DFT results

DFT-r2SCAN run on (100)-oriented Co3 Fe1 surface [I4/mmm], film thickness 3.5 Å finished: E_surf = 2.46 J m⁻²
DFT-HSE06 run on (001)-oriented As2 Hf1 Ni1 surface [Pnma], film thickness 6.5 Å (remark: doubtful: it includes the strain energy of another functional's geometry) finished: E_surf = 1.24 J m⁻²